Computed values

## O vacancy near the interface of orthorhombic Hf0.5Zr0.5O2(100) on amorphous Al2O3, distance to interface 1 = 1.3 Å, in a-Al2O3, Al coordination number 3
r²SCAN results
remark: one site in one model; a metastable level in HSE06; the same calculation in HSE06 missed its lab check
position of the +1/0 level above the valence-band top of orthorhombic Hf0.5Zr0.5O2: 2.65 eV

## interfacial O-vacancy–NH complex at the orthorhombic Hf0.5Zr0.5O2(100)/amorphous SiO2 interface, at a depth of 0.3 Å in orthorhombic Hf0.5Zr0.5O2, measured from interface 1
HISS results
remark: one site in one model; the passivant doesn't stay bonded at the defect; the defect moves or rebonds away from this site; includes a wider rearrangement of the stack; its depth differs with its charge; the same calculation in HSE06 missed its lab check
position of the +5/+4 level above the valence-band top of orthorhombic Hf0.5Zr0.5O2: 1.85 eV
position of the +4/0 level above the valence-band top of orthorhombic Hf0.5Zr0.5O2: 2.43 eV